First-principles data

Ta(CH3O)(NH) adsorbed on the N termination of epsilon-TaN(10-11) by rev-vdW-DF2 → shortest bond from adsorbate Ta to surface N 2.08 Å, shortest bond from adsorbate Ta to surface Ta 2.79 Å, shortest bond from adsorbate N to surface Ta 2.16 Å, C-H bond length within the adsorbate 1.10 Å, Ta-O bond length within the adsorbate 1.89 Å, C-O bond length within the adsorbate 1.41 Å